We ran PBE on Fe5Ni in Cmmm, no. 65 and found that its magnetization M is 2.01 μB per atom.